NH$_{4}$⁺-assisted Si–O cleavage by aqueous HF$_{2}$⁻ in the Si(OSiH$_{3}$)F$_{2}$-OSiH$_{3}$ model of SiO$_{2}$, 3 further explicit waters, etchant at 1 mol/L, its parts already together, associative path | LC-ωPBE-D3(BJ)/SMD//B3LYP-D4 (remark: this method missed its lab check; the change with temperature is unreliable) | log10 of the Eyring rate constant per bond (s⁻¹) at 80 °C and 1 M preassociated etchant 5.6
a single Ir adatom on Cu(100) | PBEsol (remark: the same calculation in r2SCAN+rVV10 missed its lab check on barriers) | E$_{d}$ (hopping, easiest direction) 1.195 eV | E$_{exch}$, barrier for swapping with a top-layer atom 0.677 eV
underdense amorphous InGaZnO$_{4}$ of density 4.75 g/cm³, Ga atom (bonded to 4 O; 3.69 Å from the defect) at an O vacancy (charge +2; the missing O was bonded to 1 Ga and 2 Zn; nearest metals Ga at 2.5 Å, Zn at 2.8 Å, Zn at 2.9 Å, In at 3.0 Å and Ga at 3.7 Å) | LAK on r²SCAN geometries (remark: such values missed their lab check; a learned potential made the glass) | ⁷¹Ga C_Q -19.3 MHz
ZrO$_{2}$($\bar{1}$11) (monoclinic, hydroxylated, bridging OH at 4.5 nm⁻²), surface Zr atom (bonded to 7 O and H, and to Si of the adsorbate; 1.2 Å below the adsorbate-free surface's top heavy atom) beside reacted SiH2I2 (split into SiH2 (on O and Zr), I (on Zr) and I (with no bond to the surface)), coverage 0.75 per nm² | PBEsol ΔSCF on r²SCAN+rVV10 geometries (remark: its lab check passed, but had no case like this; its calibration, in a metal, may not carry over; other products may be lower; less sure, as electrons probably drifted into a level that the hole pulls down; less sure for a transition metal in a compound) | Zr 3d5/2 XPS peak position on a binding-energy scale zeroed at the adsorbate-free surface's vacuum level and calibrated with one measured line 186.01 eV
gas-phase reaction Ti(SH)4 → Ti(SH)3 + SH | a collision-limit estimate on ωB97M-V//PBE0-D3(BJ) (remark: not checked against measurements; unsure, as CCSD(T) disagrees) | log10 of the upper-bound first-order rate constant (s⁻¹) in the high-pressure limit at 200 °C -11.5 | log10 of the upper-bound first-order rate constant (s⁻¹) in the high-pressure limit at 300 °C -6.2 | log10 of the upper-bound first-order rate constant (s⁻¹) in the high-pressure limit at 400 °C -2.5
4H-SiC, C-O pair (C$_{i}$–O$_{i}$), 4H polytype, charge -1, spin 1/2, about Cs symmetry, nucleus: Si with 4 C at 1.82 to 1.93 Å and 1 O at 1.93 Å, 1.82 Å from the atom with the most spin | PBEsol on HSE06 geometries | Voronoi spin population of the atom 0.027 electrons
F at the asymmetric 60° grain boundary (-9 3 4)/(-5 -1 20) in C11b MoSi2, lowest arrangement found, 3.32 solute atoms per nm² | PBEsol + Landauer transport (remark: the same calculation in r2SCAN missed its lab check on pure metals' clean boundaries; the solute changed the boundary's structure; a lower structure may exist; sensitive to the cell, as the crystal has few channels) | excess specific resistance relative to the clean boundary 34.1 fΩ m² | Sharvin-corrected specific resistance 52.6 fΩ m² | R̄ (incident from ($\bar{9}$ 3 4) grain) 87.0 % | R̄ (incident from ($\bar{5}$ $\bar{1}$ 20) grain) 89.3 % | conductance per area from the Landauer formula 0.01676 ×10¹⁵ S/m²
e + V(NH$_{2}$)$_{3}$ → NH$_{2}$ + V(NH$_{2}$)$_{2}$+ + 2e (dissociative ionization, gas phase) | PBE0-D3(BJ)//ωB97X-D3(BJ) (remark: not checked against measurements) | thermochemical threshold at 0 K 10.25 eV